Calculated properties

Crystal & Space group & Case & Theory & Result & measured \\
\hline
Au$_2$Cu$_2$InSn & I4mm, No. 107 & - & DFT-r2SCAN & calculated density 11.69 g/cm^3; nearest-neighbor distance averaged over all atoms 2.691 Å; lattice parameter a 4.036 Å; lattice parameter c 13.16 Å; mean distance between the gold site and the 9 closest atoms 2.766 Å & - \\
Ti$_4$BN$_3$ & R$\bar{3}$m, No. 166 & - & DFT-PBEsol & calculated density 5.217 g/cm^3; nearest-neighbor distance averaged over all atoms 2.124 Å; lattice parameter a 3.003 Å; lattice parameter c 29.88 Å; mean distance between the boron site and the 6 closest atoms 2.191 Å & - \\
ordered Ga$_{0.25}$Al$_{0.75}$N & R3m, No. 160 & - & DFT-r2SCAN & calculated density 4.023 g/cm^3; nearest-neighbor distance averaged over all atoms 1.895 Å; lattice parameter a 3.113 Å; lattice parameter c 30.50 Å; mean distance between the gallium site and the 4 closest atoms 1.933 Å & - \\
BeZn$_2$PbTe$_4$ & P$\bar{4}$2m, No. 111 & - & DFT-r2SCAN & calculated density 5.696 g/cm^3; nearest-neighbor distance averaged over all atoms 2.627 Å; lattice parameter a 6.407 Å; lattice parameter c 6.088 Å; mean distance between the lead site and the 4 closest atoms 3.033 Å & - \\
SrSe & R3m, No. 160 & - & DFT-HSE06 & calculated density 4.452 g/cm^3; nearest-neighbor distance averaged over all atoms 3.129 Å; lattice parameter a 4.347 Å; lattice parameter c 22.78 Å; mean distance between the selenium site and the 6 closest atoms 3.147 Å & SrSe (Fm-3m): density 4.54 g/cm³ \\
CaCu$_4$Zn$_2$ & I4/mmm, No. 139 & - & DFT-r2SCAN & calculated density 6.912 g/cm^3; nearest-neighbor distance averaged over all atoms 2.504 Å; lattice parameter a 6.405 Å; lattice parameter c 4.979 Å; mean distance between the copper site and the 11 closest atoms 2.702 Å & - \\
Ti₂SSeTe₂ & Pm & - & r2SCAN+D3(BJ) & calculated density 5.344 g/cm^3; nearest-neighbor distance averaged over all atoms 2.548 Å; lattice parameter a 6.256 Å; lattice parameter b 3.618 Å; lattice parameter c 6.343 Å; conventional-cell β 90.15 deg & - \\
CsCaTlF$_4$ & I4mm, No. 107 & - & DFT-r2SCAN & calculated density 5.282 g/cm^3; nearest-neighbor distance averaged over all atoms 2.397 Å; lattice parameter a 4.447 Å; lattice parameter c 14.42 Å; mean distance between the calcium site and the 6 closest atoms 2.232 Å & - \\
ordered Rb$_{0.2}$Cs$_{0.8}$F & C2/m, No. 12 & - & DFT-r2SCAN & calculated density 4.517 g/cm^3; nearest-neighbor distance averaged over all atoms 2.920 Å; lattice parameter a 13.93 Å; lattice parameter b 4.196 Å; lattice parameter c 10.29 Å; conventional-cell β 119.5 deg & - \\
Rb$_2$MoI$_4$Br$_2$ & I4/mmm, No. 139 & - & DFT-r2SCAN & calculated density 4.432 g/cm^3; nearest-neighbor distance averaged over all atoms 2.946 Å; lattice parameter a 8.247 Å; lattice parameter c 10.29 Å; mean first-shell distance at the I site 2.796 Å & - \\
MgGa2Se4 & Fd-3m & - & DFT-HSE06 & calculated density 4.971 g/cm^3; nearest-neighbor distance averaged over all atoms 2.572 Å; lattice parameter a 10.86 Å; mean distance between the gallium site and the 6 closest atoms 2.600 Å & - \\
MgHgZn2S4 & R3m & - & DFT-HSE06 & calculated density 4.551 g/cm^3; nearest-neighbor distance averaged over all atoms 2.390 Å; lattice parameter a 3.958 Å; lattice parameter c 39.04 Å; mean distance between the magnesium site and the 4 closest atoms 2.437 Å & - \\
ordered Mg$_{0.4}$Zn$_{0.6}$Se & R3m, No. 160 & - & DFT-r2SCAN & calculated density 4.407 g/cm^3; nearest-neighbor distance averaged over all atoms 2.480 Å; lattice parameter a 4.078 Å; lattice parameter c 50.20 Å; mean distance between the magnesium site and the 4 closest atoms 2.543 Å & - \\
I$_4$Br$_3$F & Imm2, No. 44 & - & r2SCAN+D3(BJ) & calculated density 4.440 g/cm^3; nearest-neighbor distance averaged over all atoms 2.506 Å; lattice parameter a 7.142 Å; lattice parameter b 16.95 Å; lattice parameter c 4.736 Å; average nearest-neighbor distance around Br (CN = 2) 2.691 Å & - \\
rock-salt YN & Fm-3m & +0.5% biaxial strain in the (001) plane & DFT-HSE06 & calculated density 5.833 g/cm^3; nearest-neighbor distance averaged over all atoms 2.434 Å; smallest first-neighbour distance of yttrium 2.434 Å; longest Y bond length in the first coordination shell 2.453 Å; ε$_⊥$ (normal to the (001) plane) -0.267 % & unstrained YN (Fm-3m): density 5.89 g/cm³ (X-ray density) \\
V & P6/mmm, No. 191 & - & DFT-r2SCAN & calculated density 6.297 g/cm^3; nearest-neighbor distance averaged over all atoms 2.368 Å; lattice parameter a 4.433 Å; lattice parameter c 2.368 Å; mean first-shell distance at the V site 2.701 Å & V (bcc, Im-3m): density 5.98 g/cm³ \\
AgTi & P$\bar{6}$m2, No. 187 & - & DFT-r2SCAN & calculated density 7.483 g/cm^3; nearest-neighbor distance averaged over all atoms 2.864 Å; lattice parameter a 2.919 Å; lattice parameter c 14.05 Å; mean distance between the silver site and the 12 closest atoms 2.921 Å & - \\
CrFe$_2$Si & I4/mmm, No. 139 & - & DFT-PBEsol & calculated density 7.551 g/cm^3; nearest-neighbor distance averaged over all atoms 2.395 Å; average nearest-neighbor distance around Cr (CN = 8) 2.395 Å & - \\
TaBrCl & P3m1, No. 156 & - & r2SCAN+D3(BJ) & calculated density 7.919 g/cm^3; nearest-neighbor distance averaged over all atoms 2.597 Å; mean distance between the tantalum site and the 6 closest atoms 2.614 Å & - \\
SnS$_2$ & Fd$\bar{3}$m, No. 227 & - & r2SCAN+D3(BJ) & calculated density 4.375 g/cm^3; nearest-neighbor distance averaged over all atoms 2.568 Å; lattice parameter a 10.35 Å; shortest distance between tin and a neighbouring atom 2.568 Å & SnS2 (berndtite, P-3m1): density 4.5 g/cm³ (synthetic) \\
elpasolite Cs$_2$LiLuCl$_6$ & - & - & DFT-HSE06 & calculated density 3.799 g/cm^3; nearest-neighbor distance averaged over all atoms 2.825 Å; lattice parameter a 10.49 Å; mean distance between the lutetium site and the 6 closest atoms 2.598 Å & a = 10.409 Å (elpasolite) \\
BaAu$_2$SnSe$_4$ & I222, No. 23 & - & DFT-r2SCAN & calculated density 6.727 g/cm^3; nearest-neighbor distance averaged over all atoms 2.584 Å; lattice parameter a 6.850 Å; lattice parameter b 8.213 Å; lattice parameter c 8.476 Å; mean distance between the selenium site and the 2 closest atoms 2.506 Å & - \\
FeMn$_3$Al$_4$ & P4/mmm, No. 123 & - & DFT-r2SCAN & calculated density 5.243 g/cm^3; nearest-neighbor distance averaged over all atoms 2.555 Å; lattice parameter a 2.796 Å; lattice parameter c 13.31 Å; mean distance between the manganese site and the 8 closest atoms 2.643 Å & - \\
BaPtSe & P63/mmc & - & DFT-r2SCAN & calculated density 8.839 g/cm^3; nearest-neighbor distance averaged over all atoms 2.860 Å; lattice parameter a 4.476 Å; lattice parameter c 8.907 Å; mean distance between the selenium site and the 3 closest atoms 2.584 Å & - \\
Zr$_3$CN$_2$ & P$\bar{6}$2m, No. 189 & - & DFT-r2SCAN & calculated density 6.827 g/cm^3; nearest-neighbor distance averaged over all atoms 2.340 Å; lattice parameter a 5.510 Å; lattice parameter c 2.902 Å; mean distance between the zirconium site and the 6 closest atoms 2.341 Å & - \\
MgCd$_2$SbClI$_2$ & Pm, No. 6 & - & DFT-r2SCAN & calculated density 4.121 g/cm^3; nearest-neighbor distance averaged over all atoms 2.705 Å; lattice parameter a 7.488 Å; lattice parameter b 4.595 Å; lattice parameter c 7.734 Å; conventional-cell β 91.52 deg & - \\
MgLaY & I4mm & - & DFT-r2SCAN & calculated density 4.444 g/cm^3; nearest-neighbor distance averaged over all atoms 3.378 Å; lattice parameter a 5.396 Å; lattice parameter c 25.89 Å; average nearest-neighbor distance around La (CN = 12) 3.654 Å; average nearest-neighbor distance around Y (CN = 12) 3.584 Å & - \\
Cs2GaCl5 & I4mm & - & DFT-r2SCAN & calculated density 3.065 g/cm^3; nearest-neighbor distance averaged over all atoms 2.620 Å; lattice parameter a 7.555 Å; lattice parameter c 9.736 Å; mean distance between the gallium site and the 5 closest atoms 2.309 Å & - \\
Sc3SbBi2 & P-3m1 & - & DFT-r2SCAN & calculated density 7.031 g/cm^3; nearest-neighbor distance averaged over all atoms 2.973 Å; lattice parameter a 4.216 Å; lattice parameter c 10.35 Å; mean distance between the scandium site and the 6 closest atoms 2.984 Å & - \\
Al$_2$In$_3$Ga$_3$N$_8$ & P3m1, No. 156 & - & DFT-HSE06 & calculated density 5.925 g/cm^3; nearest-neighbor distance averaged over all atoms 1.965 Å; lattice parameter a 3.291 Å; lattice parameter c 21.50 Å; mean distance between the aluminum site and the 4 closest atoms 1.951 Å & - \\
Ta$_2$Si$_3$C$_4$Ge & I$\bar{4}$m2, No. 119 & - & DFT-r2SCAN & calculated density 6.899 g/cm^3; nearest-neighbor distance averaged over all atoms 1.998 Å; lattice parameter a 3.302 Å; lattice parameter c 25.03 Å; mean distance between the tantalum site and the 4 closest atoms 2.088 Å & - \\
La$_2$YScO$_8$ & Cm, No. 8 & - & DFT-HSE06 & calculated density 5.522 g/cm^3; nearest-neighbor distance averaged over all atoms 1.957 Å; lattice parameter a 13.49 Å; lattice parameter b 3.891 Å; lattice parameter c 6.633 Å; conventional-cell β 111.2 deg & - \\